DFT results

sodium substituted for lithium at the 180° domain wall on the (11-20) plane of LiNbO3 (space group R3c), Y-type wall, q = 0, defect at (0.25, 0.25, 0.25) in the rhombohedral cell of the paraelectric parent, 82 Å² of wall per defect; r2SCAN+rVV10 (remark: not checked against measurements); binding energy to the wall (positive if they attract) 0.022 eV; size of its energy difference between the two domains 0.000 eV
Ru(0001), with a quarter layer of O in hcp hollows (2×2), C atom (in C5CrO5; bonded to O and Cr, and to 3 Ru of the surface; one of 2 alike) of reacted Cr(CO)6 (split into C5CrO5 (on Ru) and CO (on Ru)), coverage 0.99 per nm²; r2SCAN ΔSCF on r2SCAN+rVV10 geometries (remark: its lab check passed, but had no case like this; other products may be lower); core-level C 1s binding energy (from the Fermi level, calibrated to one measured line) 285.30 eV
antipolar orthorhombic (Pbca) HfO2 with Ce on 6.25% of the cation sites, clamped to the polar phase's (001) plane at -2% biaxial strain, in its own lowest orientation, one quasi-random Hf30Ce2O64 cell; LDA (remark: not checked against measurements); theoretical band gap (counting any defect levels) 2.33 eV
non-crystalline Si3N4, reaction Si-N + NH3 → Si-NH2 + H-N of one molecule with one Si-N bond, single 1.8 Å bond picked for low TS energy, attacked Si 4-fold coordinated by N, leaving N 3-fold coordinated by Si with its other bonds at 114° and 115° to this one; PBE0-D3(BJ) on r2SCAN+rVV10 geometries (remark: not checked against measurements; a learned potential made the glass; other bonds change too); energy of the molecule beside the bond before it reacts (relative to the free gas and the empty glass) -0.92 eV
reaction in water in which HO2⁻ oxidizes the Ge–Si bond of Ge(OSiH3)3-SiH3 (a molecular model of SiGe underneath its native oxide), 1 M etchant, +3 explicit H2O, multi-step oxidation; LC-ωPBE-D3(BJ)/SMD//B3LYP-D4 (remark: this method missed its lab check; another path, with a much lower barrier, may be taken instead; ωB97M-V's barriers for Ge and SiGe are far above those from measured etch rates); Gibbs energy barrier at 25 °C (largest rise from the reactants or any minimum reached first) 66.2 kJ/mol; log10 of the Eyring rate per bond in s⁻¹ (25 °C, 1 mol/L of etchant) 1.2
WO3 [P21/c], Ga on W's site; r2SCAN (remark: this charge state isn't settled); distance from the Ga atom to its nearest neighbour, O (charge -3) 1.91 Å; displacement of the Ga atom from the lattice site (charge -3) 0.07 Å
Ge–Si hydrolysis (cluster: Ge(OH)3-SiH3, model for: SiGe, reagent and solvent: water), competing direct path, no adduct formed, not the lowest path found, 3 extra explicit waters, pure water; PBE0-D3(BJ)/SMD//B3LYP-D4 (remark: this method missed its lab check; ωB97M-V's barriers for Ge and SiGe are far above those from measured etch rates); Gibbs energy barrier at 25 °C (largest rise from the reactants or any minimum reached first) 165.3 kJ/mol
oxidation of the Si-Si bond in the silicon cluster model Si(SiH3)2(OH)-SiH3 by Br2 in aqueous solution, 3 additional explicit water molecules, 1 M etchant, single-step oxidation; ωB97M-V/SMD//B3LYP-D4 (remark: this method missed its lab check; the change with temperature is unreliable); Gibbs energy barrier at 80 °C (largest rise from the reactants or any minimum reached first) 91.7 kJ/mol; log10 of the Eyring rate per bond in s⁻¹ (80 °C, 1 mol/L of etchant) -0.7
adsorbate-free W (110) facet, C atom (in CO; bonded to O, and to 3 W of the surface) of the adsorbed product of the step Mo(CO)6 → Mo(CO)5* + CO*, surface coverage 0.88 nm⁻²; r2SCAN on r2SCAN+rVV10 geometries (remark: the product may have lower forms); Bader charge of C (ground state) 0.02 e; Bader charge of C (with the core hole, counting its charge) -0.57 e; adsorbate's gain of Bader electrons with the core hole (which overstates the charge transfer) 1.10
gaseous TiCl(OH)2⁻, anion of: chlorodihydroxotitanium; ωB97M-V//ωB97X-D3(BJ) (remark: a ground state's spin is unsure); ground-state spin multiplicity 3
cubic RuAl [Pm-3m], [011]-oriented step edge on the aluminum-terminated (100) face, unreconstructed, one layer high, from the vicinal (6 -1 1) surface with terraces 12.6 Å wide, lowest-energy edge termination in PBEsol at midway chemical potentials, whose least coordinated atom is Al with 6 neighbours, stoichiometric, mean over the Ru atoms with 13 neighbours within 3.09 Å; PBEsol; outward displacement from the bulk site (normal to the vicinal surface) 0.05 Å; mean change in its bond lengths from the bulk -0.5 %; centre of its occupied d states (relative to the Fermi level) -2.32 eV
bare (110) face of molybdenum, reaction MoO2Cl2 → MoOCl2* + O* at a full inhibitor layer of pivalic acid (bound by tBuCOOH → C5H9O* + O* + ½ H2; 2.6 per nm²), at a gas pressure of 10 Pa, in a 1.54 nm² simulation cell; transition-state theory on optB88-vdW//r2SCAN+rVV10 (remark: not checked against measurements; from a constrained structure, not a true saddle; the inhibitors move aside, over an unknown barrier; the rate leaves out the wait in a deeper state, so may be far too fast; the top may be a constrained point on the way into the layer; with estimated vibrations); Arrhenius activation energy of the reaction from the adsorbed state (400 °C) 0.45 eV; log10 of the rate constant of the reaction from the adsorbed state in s⁻¹ (400 °C) 8.8; log10 of the reverse rate constant in s⁻¹ (400 °C) -1.9; log10 of the reaction probability per collision (400 °C) -4.8
H-containing amorphous SiBCN (8 at.% H, simulated as Si28B24N54C8H10), one Ne atom; rev-vdW-DF2 on r2SCAN+rVV10 geometries (remark: not checked against measurements; the glass is a bond-switching model; in some cells the top is approximate, as no saddle converged); barrier to permeation (highest point of the easiest path through the glass, relative to the free gas, median over 5 cells) 0.54 eV; barrier to diffusion (highest point of the easiest path through the glass, relative to the lowest site, median over 5 cells) 0.66 eV
wurtzite-structure AlN with 8.33% of its cation sites occupied by B, (0001) film, biaxial strain ε = -1%, one Al44B4N48 quasirandom cell, no domain walls; LDA (remark: not checked against measurements); piezoelectric constant e33 1.36 C/m²; piezoelectric constant e31 -0.69 C/m²; piezoelectric constant e15 -0.39 C/m²; piezoelectric constant e31,f of a clamped film -1.08 C/m²
amorphous InGaZnO_x (In/Ga/Zn molar ratio 1/3/6), O atom (bonded to 1 Ga and 3 Zn; 3.75 Å from the defect) at interstitial H (charge -1; as H on metal; nearest metals Zn at 1.6 Å, Zn at 1.7 Å, Ga at 2.3 Å, Zn at 2.9 Å and Zn at 3.0 Å); LAK on r2SCAN geometries (remark: such values missed their lab check; a learned potential made the glass; usually not the lowest form at this charge); quadrupole coupling C_Q of ¹⁷O 3.32 MHz
methylated a-SiO2 (SiOCH model) with 2.8 Si-CH3 and 1.4 OH per nm², reaction [C8H17O3P]H* + Ru(EtCp)2 → [C8H17O3P]Ru(EtCp)* + EtCpH (Ru(EtCp)2 = bis(ethylcyclopentadienyl)ruthenium) at a full inhibitor layer of octylphosphonic acid (bound by OctPO3H2 + OH* → PC8H18O3* + H2O; 0.7 per nm²), at a gas pressure of 10 Pa, in a 1.45 nm² simulation cell; transition-state theory on HSE06-D3(BJ)//r2SCAN+rVV10 (remark: not checked against measurements; an unconfirmed saddle; one patch of a glass that a learned potential made; the slab may have a lower form; with estimated vibrations); Arrhenius activation energy of the reaction from the adsorbed state (250 °C) 2.22 eV; log10 of the rate constant of the reaction from the adsorbed state in s⁻¹ (250 °C) -8.2; log10 of the reverse rate constant in s⁻¹ (250 °C) 5.6; log10 of the forward rate per site in s⁻¹, ignoring the reverse reaction (250 °C) -13.6